Computed values

formula  symmetry  case  theory  remark  substitution energy E_sub [eV]
Pt  Fm-3m  Mg substituting for Pt, 1 in 27  optB86b-vdW  doubtful: it includes the strain energy of another functional's geometry  -2.5
CaMnIn4Se8  R3m  As substituting for Se (next to 4 In), 1 in 16  PBEsol  -  0.9
NiRh2S4  I41/amd, #141  Co_Ni, substituted fraction x = 1/4  LDA  doubtful: it includes the strain energy of another functional's geometry  0.0
Ca2Ir4Ga3Al  P-4m2, #115  In_Ga (4-fold site), substituted fraction x = 1/12  GAM  doubtful: it includes the strain energy of another functional's geometry  1.0
MgCd2STe2  Cm, #8  Sb_Te (next to 2 Cd and 2 Mg), substituted fraction x = 1/12  r2SCAN+D4  doubtful  2.2
SrGa2Se2Te2  Cccm, #66  I_Se, substituted fraction x = 1/8  HSE06  doubtful: it includes the strain energy of another functional's geometry  1.3
hexagonal beta-CuCNS  -  B atom occupying a Cu lattice site, site fraction 1/8  r2SCAN+rVV10  -  3.8
TiNb5Al2C4  P3m1, #156  Zr_Nb (site 2 of 5), substituted fraction x = 1/20  AM05  doubtful: it includes the strain energy of another functional's geometry  -0.2
CeH2P2O6  -  Ta_Ce in a sheet, substituted fraction x = 1/4  PBEsol  -  0.9
Sr4N2HBr  R-3m  S substituting for N, 1 in 8  PBEsol  doubtful: it includes the strain energy of another functional's geometry  -0.8
CaAgGe2  Pnma, #62  Hf_Ca, substituted fraction x = 1/8  GAM  doubtful: it includes the strain energy of another functional's geometry  1.6
Fe4CoPt3  C2/m  Pd substituting for Pt (next to 4 Co and 8 Fe), 1 in 12  BEEF-vdW  -  0.5